Simulation summary

## FeBi2ScO6 in R3, rhombohedral, under biaxial strain of -1% in the (0001) plane
PBEsol results
remark: not the ground state; doubtful
electron effective mass: 3.58 m0